Simulation summary

Within rev-vdW-DF2, atomic H adsorbed on Al-terminated Al3Ti(110) precovered with 3.6 N(CH3)2 per nm² (1.4 nm² cell) (remark: this method missed its lab check on clean surfaces) is found to have a ΔEf (vs. H2(g)) of -0.39 eV and a ΔΔE_ads vs. clean surface (positive = weaker binding) of -0.24 eV.